{"formula": "sinoite (Si2ON2)", "case": "P atom occupying an O lattice site", "xc": "DD-RSH-CAM", "nearest-neighbour distance dNN of P (neighbour: Si), charge 0 [angstrom]": 2.16, "off-centre displacement of the P atom at charge 0 [angstrom]": 0.95, "nearest-neighbour distance dNN of P (neighbour: Si), charge -1 [angstrom]": 2.10, "off-centre displacement of the P atom at charge -1 [angstrom]": 0.99}